First-principles data

PET-OMAD-S (machine-learned potential) run on ordered Hf0.5Zr0.5O2 in P2_1/m finished: incompressibility = 162 GPa